Simulation summary

Compound, Space group, Case, Functional, Density of states N(E) averaged over approximately EF ± 0.2 eV [states/eV per atom]
BaMgCu, "P4/nmm, tetragonal", on the lattice of BaMgAu, DFT-PBEsol, 0.809
Ti2NbVSi4, Pmmm, -, hybrid DFT (HSE06), 0.328